compound & functional & ideal work of separation [J m-2] & closest atomic contact across the interface [angstrom] & interfacial dipole shift [eV] \\
\hline
Cs2PtCl6 (110)/ZnSe (110) & r²SCAN+rVV10 & 0.186 & 2.63 & 0.124 \\